First-principles data

Compound, System, Method, Remark, Stable charge across the gap of β-Ga2O3 [e]
Al on Ga's site near the interface of amorphous Al2O3 on β-Ga2O3(-201), 2.3 Å into the β-Ga2O3 from interface 1, HISS, one site in one model; shallow levels aren't counted, 0.00